RPBE on rescaled rev-vdW-DF2 geometries run on Al-terminated θ-CuAl₂(001) surface with one Al atom at 4.7 Å depth replaced by Hf (remark: the same calculation in rev-vdW-DF2 missed its lab check on pure metals) finished: E_f(Hf_Al) with respect to solid Hf and Al = -0.31 eV
RPBE on rescaled rev-vdW-DF2 geometries run on substitutional Sb atom in the topmost atomic layer of the stepped Rh(211) surface (remark: the same calculation in rev-vdW-DF2 missed its lab check on pure metals) finished: E_subst for Sb replacing Rh, with μ(Sb) = E(SbH₃, gas) − (3/2)E(H₂, gas) and μ(Rh) = E(solid Rh) per atom = -3.47 eV, ΔE_seg (this site minus the equivalent site at 4.5 Å depth) = -2.27 eV